r2SCAN meta-GGA predicts that Ti6IrCu (space group No. 139) has a ρλ along the worst axis of 17.2 ×10⁻¹⁶ Ω m².
r2SCAN+rVV10 predicts that KCuHg2Br6 (space group No. 1) has an average Bader volume of K of 22.2 Å3, an average Bader volume of Cu of 15.8 Å3, an average Bader volume of Hg of 25.8 Å3 and an average Bader volume of Br of 37.6 Å3.